GGA-PBEsol gives LiLaCdP2 (Pmmm) a bulk modulus B_0 of 70 GPa.
SevenNet-0 (machine-learned potential) predicts that Ta2VC3 (Immm) has a bulk modulus B_0 of 332 GPa.
GGA-PBE predicts that ordered W0.5Mo0.5N (Pmm2) has a bulk modulus B_0 of 355 GPa.
GGA-PBEsol gives Cd2MgZnS3Te (Pm) a bulk modulus B_0 of 56 GPa.
MACE-MPA-0 (machine-learned potential) predicts that Ca2CrMoO8 (I-4m2) has a bulk modulus B_0 of 69 GPa.
PET-OMat-S (machine-learned potential) gives Au (Fm-3m) a bulk modulus B_0 of 131 GPa. In experiments on it, the bulk modulus is 171 GPa.
GGA-PBE predicts that YAlIn2N4 (Cmmm) has a bulk modulus B_0 of 172 GPa.
GGA-PBEsol predicts that Cd3HgSTeSe2 (Cm) has a bulk modulus B_0 of 50 GPa.